{"formula": "Au1 Ga1 Mg2 Se4", "sg": "I4̄2m, #121", "xc": "r2SCAN+rVV10 shifted to the HSE06 gap", "long-wavelength refractive index": 2.50, "electronic contribution to the dielectric constant": 6.23, "589 nm refractive index": 2.82, "zero-frequency electronic birefringence Δn(0)": 0.103, "Δn at 589 nm": 0.189, "E_onset (direct absorption, α = 1/μm) [eV]": 2.00}
{"formula": "C₁₂H₇LaN₂O₇", "sg": "Cc, #9", "xc": "r2SCAN+rVV10 shifted to the HSE06 gap", "long-wavelength refractive index": 1.92, "electronic contribution to the dielectric constant": 3.70, "589 nm refractive index": 2.04, "zero-frequency electronic birefringence Δn(0)": 0.498, "Δn at 589 nm": 0.644, "Abbe number V_d": 8.4}
{"formula": "Mo1 Np1 O6 Sc1", "sg": "P4₂nm, #102", "xc": "r2SCAN shifted to the HSE06 gap", "long-wavelength refractive index": 2.55, "electronic contribution to the dielectric constant": 6.49, "589 nm refractive index": 3.38, "zero-frequency electronic birefringence Δn(0)": 0.078, "Δn at 589 nm": 0.139, "E_onset (direct absorption, α = 1/μm) [eV]": 1.95}
{"formula": "K1 Mg1 Np1 Te3", "sg": "P2₁/m, #11", "xc": "r2SCAN+rVV10 shifted to the HSE06 gap", "long-wavelength refractive index": 2.41, "electronic contribution to the dielectric constant": 5.79, "589 nm refractive index": 2.79, "zero-frequency electronic birefringence Δn(0)": 0.175, "Δn at 589 nm": 0.408, "E_onset (direct absorption, α = 1/μm) [eV]": 2.11}
{"formula": "C₁₆H₁₂FNO₂S", "sg": "P1̄, #2", "xc": "r2SCAN+rVV10 shifted to the HSE06 gap", "long-wavelength refractive index": 1.80, "electronic contribution to the dielectric constant": 3.25, "589 nm refractive index": 1.86, "zero-frequency electronic birefringence Δn(0)": 0.328, "Δn at 589 nm": 0.394, "Abbe number V_d": 19}
{"formula": "B5 F3 O7 Pb1", "sg": "Cmc2₁, #36", "xc": "r2SCAN shifted to the HSE06 gap", "long-wavelength refractive index": 1.62, "electronic contribution to the dielectric constant": 2.63, "589 nm refractive index": 1.64, "zero-frequency electronic birefringence Δn(0)": 0.081, "Δn at 589 nm": 0.085, "Abbe number V_d": 62}
{"formula": "Ca2MnIrO6", "sg": "P21/m", "xc": "r2SCAN+U shifted to the HSE06 gap", "long-wavelength refractive index": 3.20, "electronic contribution to the dielectric constant": 10.2, "589 nm refractive index": 2.34, "zero-frequency electronic birefringence Δn(0)": 0.920, "Δn at 589 nm": 1.467, "E_onset (direct absorption, α = 1/μm) [eV]": 1.25}
{"formula": "F9 Pb1 Rb3 Zn2", "sg": "P3̄m1, #164", "xc": "r2SCAN shifted to the HSE06 gap", "long-wavelength refractive index": 1.58, "electronic contribution to the dielectric constant": 2.50, "589 nm refractive index": 1.60, "zero-frequency electronic birefringence Δn(0)": 0.006, "Δn at 589 nm": 0.005, "Abbe number V_d": 49}
{"formula": "Cd1 Se4 Zn3", "sg": "Amm2, #38", "xc": "r2SCAN+rVV10 shifted to the HSE06 gap", "long-wavelength refractive index": 2.48, "electronic contribution to the dielectric constant": 6.15, "589 nm refractive index": 2.75, "zero-frequency electronic birefringence Δn(0)": 0.009, "Δn at 589 nm": 0.012, "E_onset (direct absorption, α = 1/μm) [eV]": 2.12}
{"formula": "Ba1 Cu1 La1 S3", "sg": "Pnma, #62", "xc": "r2SCAN shifted to the HSE06 gap", "long-wavelength refractive index": 2.48, "electronic contribution to the dielectric constant": 6.13, "589 nm refractive index": 2.67, "zero-frequency electronic birefringence Δn(0)": 0.106, "Δn at 589 nm": 0.129, "E_onset (direct absorption, α = 1/μm) [eV]": 2.57}
{"formula": "Ce1 Rb1 S1 Te1", "sg": "R3m, #160", "xc": "r2SCAN+rVV10 shifted to the HSE06 gap", "long-wavelength refractive index": 2.19, "electronic contribution to the dielectric constant": 4.79, "589 nm refractive index": 2.31, "zero-frequency electronic birefringence Δn(0)": 0.103, "Δn at 589 nm": 0.141, "E_onset (direct absorption, α = 1/μm) [eV]": 2.48}
{"formula": "Au1 H3 Rb4", "sg": "Pmmm, #47", "xc": "r2SCAN+rVV10 shifted to the HSE06 gap", "long-wavelength refractive index": 1.80, "electronic contribution to the dielectric constant": 3.23, "589 nm refractive index": 1.90, "zero-frequency electronic birefringence Δn(0)": 0.024, "Δn at 589 nm": 0.045, "Abbe number V_d": 8.7}
{"formula": "Ce1 Pm3 S8 Tl4", "sg": "R3̄m, #166", "xc": "r2SCAN+rVV10 shifted to the HSE06 gap", "long-wavelength refractive index": 2.41, "electronic contribution to the dielectric constant": 5.83, "589 nm refractive index": 2.53, "zero-frequency electronic birefringence Δn(0)": 0.023, "Δn at 589 nm": 0.022, "E_onset (direct absorption, α = 1/μm) [eV]": 4.07}
{"formula": "Ba3 Eu1 I8", "sg": "I4/mmm, #139", "xc": "r2SCAN+rVV10 shifted to the HSE06 gap", "long-wavelength refractive index": 1.85, "electronic contribution to the dielectric constant": 3.43, "589 nm refractive index": 1.89, "zero-frequency electronic birefringence Δn(0)": 0.000, "Δn at 589 nm": 0.000, "Abbe number V_d": 33}
{"formula": "Te3 V2", "sg": "C2/m, #12", "xc": "r2SCAN+rVV10 shifted to the HSE06 gap", "long-wavelength refractive index": 4.05, "electronic contribution to the dielectric constant": 16.4, "589 nm refractive index": 3.70, "zero-frequency electronic birefringence Δn(0)": 1.071, "Δn at 589 nm": 0.253, "E_onset (direct absorption, α = 1/μm) [eV]": 0.94}
{"formula": "Ac1 In2 La1 Se4", "sg": "P2/m, #10", "xc": "r2SCAN+rVV10 shifted to the HSE06 gap", "long-wavelength refractive index": 2.77, "electronic contribution to the dielectric constant": 7.65, "589 nm refractive index": 3.12, "zero-frequency electronic birefringence Δn(0)": 0.045, "Δn at 589 nm": 0.128, "E_onset (direct absorption, α = 1/μm) [eV]": 2.32}